Computed values

Task: estimate the HSE06-D3(BJ)//r2SCAN+rVV10 result for the etch step (*Si)SiF3 + HF(g) + NH3(g) → *SiH + NH3(g) + SiF4(g) (HF breaking the last Si-Si back bond, with NH3 as the proton's relay; once the site has reacted with 2 HF) on H-terminated Si(100)-(2×1), one H per dimer atom (surface area of 1.18 nm² per cell) (remark: not checked against measurements).
Answer: total adsorption energy of both molecules before reaction, negative if bound -0.90 eV, energy of the separated products relative to the separated reactants -1.29 eV, reaction energy from the separated reactants to the adsorbed products, before desorption -1.78 eV and total desorption energy of both gaseous products 0.49 eV

Q: What does ωB97M-V//r2SCAN+rVV10 with a CCSD(T) cluster correction give for the etch step (*O)SiF3 + HF(g) + H2O(g) → *OH + H2O(g) + SiF4(g) (HF breaking the last Si-O back bond, with H2O as the proton's relay; once the site has reacted with 1 HF) on α-quartz SiO2(0001) with 9.7 geminal silanols per nm² (1.44 nm² cell) (remark: not checked against measurements)?
A: The total adsorption energy of both molecules before reaction, negative if bound is -0.99 eV, the energy of the separated products relative to the separated reactants is -0.23 eV, the reaction energy from the separated reactants to the adsorbed products, before desorption is -0.71 eV and the total desorption energy of both gaseous products is 0.49 eV.

Task: estimate the HSE06-D3(BJ)//r2SCAN+rVV10 result for the etch step (*N)2(*NH)SiBr + HF(g) + H2O(g) → (*N)2SiBrF···*NH2 + H2O(g) (HF adding across the Si-N back bond (to *NH), with H2O as the proton's relay) on β-Si$_3$N$_4$(0001) with NH$_2$ and NH coverages of 6.0 and 6.0 nm⁻² (simulation cell of 1.50 nm²) (remark: not checked against measurements).
Answer: total adsorption energy of the two co-adsorbed reactants (negative for exothermic adsorption) -1.12 eV